Calculations on Si(CH<sub>3</sub>)<sub>3</sub>(OH)* dissociation into Si(CH<sub>3</sub>)<sub>2</sub>(OH)* and CH<sub>3</sub>* on Mo(110) with RPBE//rev-vdW-DF2 (remark: the saddle is mainly another motion than the bond's breaking) yield an E<sub>TS</sub> − E<sub>IS</sub>, with the adsorbed reactant as initial state of 1.16 eV and an E<sub>TS</sub> relative to the gas-phase reactant of 1.02 eV.
Calculations on the loss of one H atom from adsorbed BH<sub>2</sub>Cl to the Ni(111) surface, leaving BHCl* and H* with rev-vdW-DF2 (remark: this method missed its lab check) yield an E<sub>TS</sub> − E<sub>IS</sub>, with the adsorbed reactant as initial state of 0.17 eV and an E<sub>TS</sub> relative to the gas-phase reactant of -1.73 eV.
With r2SCAN+rVV10//rev-vdW-DF2, we obtain for Ta((CH<sub>3</sub>)<sub>3</sub>CN)* → Ta* + (CH<sub>3</sub>)<sub>3</sub>CN* on the Al-terminated Al<sub>3</sub>Ta(110) surface (remark: the same calculation in rev-vdW-DF2 missed its lab check; the saddle has no imaginary mode on a rigid slab; a much lower path may exist; an earlier saddle may be higher) an E<sub>TS</sub> − E<sub>IS</sub>, with the adsorbed reactant as initial state of 1.48 eV.
Calculations on the elementary step SiCl(CH3)2* + * → SiClCH3* + CH3* on Cu(111) with optB88-vdW//rev-vdW-DF2 (remark: the same calculation in rev-vdW-DF2 missed its lab check) yield an E<sub>TS</sub> − E<sub>IS</sub>, with the adsorbed reactant as initial state of 1.25 eV.
Calculations on cyclo[CCHCHCHCHCH]* → cyclo[CCCHCHCHCH]* + H* on C54-type TiSi<sub>2</sub>(111) with Si termination with r2SCAN+rVV10//rev-vdW-DF2 (remark: the same calculation in rev-vdW-DF2 missed its lab check) yield an E<sub>TS</sub> − E<sub>IS</sub>, with the adsorbed reactant as initial state of 1.33 eV.
With optB88-vdW//rev-vdW-DF2, we obtain for the splitting of surface-bound Mo(NH<sub>2</sub>)Cl<sub>4</sub> into surface-bound Mo(NH)Cl<sub>4</sub> and one hydrogen adatom on the (001) face of beta-Mo<sub>2</sub>N terminated by molybdenum and nitrogen (remark: the same calculation in rev-vdW-DF2 missed its lab check) an E<sub>TS</sub> − E<sub>IS</sub>, with the adsorbed reactant as initial state of 1.34 eV.
With rev-vdW-DF2, we obtain for CH<sub>3</sub>O(a) → HCHO(a) + H(a) on the Si-terminated (112) face of the tetragonal polymorph of MoSi<sub>2</sub> (remark: this method missed its lab check) an E<sub>TS</sub> − E<sub>IS</sub>, with the adsorbed reactant as initial state of 1.75 eV.
Calculations on CH<sub>2</sub>CHCH* → CHCHCH* + H* on Ni/Si-terminated NiSi(111) with r2SCAN+rVV10//rev-vdW-DF2 (remark: the same calculation in rev-vdW-DF2 missed its lab check) yield an E<sub>TS</sub> − E<sub>IS</sub>, with the adsorbed reactant as initial state of 0.89 eV.
With rev-vdW-DF2, we obtain for the reaction cyclo[CH(CH3)CH2CH2CH2CH2]* → cyclo[C(CH3)CH2CH2CH2CH2]* + H* on Ir(211) (remark: this method missed its lab check) an E<sub>TS</sub> − E<sub>IS</sub>, with the adsorbed reactant as initial state of 0.33 eV and an E<sub>TS</sub> relative to the gas-phase reactant of -0.53 eV.
Calculations on the reaction Ti(CH3CH(CH3)O)4(NH2)* → Ti(CH3CH(CH3)O)4(NH)* + H* on N/Ti-terminated TiN(100) with optB88-vdW//rev-vdW-DF2 (remark: the same calculation in rev-vdW-DF2 missed its lab check) yield an E<sub>TS</sub> − E<sub>IS</sub>, with the adsorbed reactant as initial state of 1.44 eV.
Calculations on splitting of chemisorbed CHOH into adsorbed HCO and a hydrogen adatom on Al-terminated RuAl(100) with optB88-vdW//rev-vdW-DF2 (remark: the same calculation in rev-vdW-DF2 missed its lab check) yield an E<sub>TS</sub> − E<sub>IS</sub>, with the adsorbed reactant as initial state of 0.65 eV.
Calculations on the reaction Ta((CH3)3CN)(NH3)* → Ta((CH3)3CNH)(NH2)* on N-terminated ε-TaN(10-11) with optB88-vdW//rev-vdW-DF2 (remark: the same calculation in rev-vdW-DF2 missed its lab check; a much lower path may exist) yield an E<sub>TS</sub> − E<sub>IS</sub>, with the adsorbed reactant as initial state of 1.31 eV.